Simulation summary

Calculations on the Ca-Ag-Ga compound CaAgGa₃ (I4̄m2) with LDA (remark: doubtful: it includes the strain energy of another functional's geometry) yield an enthalpy of formation of -0.4 eV per atom.
Calculations on CaGa2SiN4 (I-42m) with PET-MAD-S 1.6 (machine-learned potential) yield an enthalpy of formation of -1.0 eV per atom.
Calculations on the lanthanum aluminum germanide LaAlGe (I4₁md) with PET-OMat-S (machine-learned potential) yield an enthalpy of formation of -0.7 eV per atom.
Calculations on the scandium cobalt boride ScCo₃B (Pm3̄m) with MACE-MPA-0 (machine-learned potential) yield an enthalpy of formation of -0.4 eV per atom.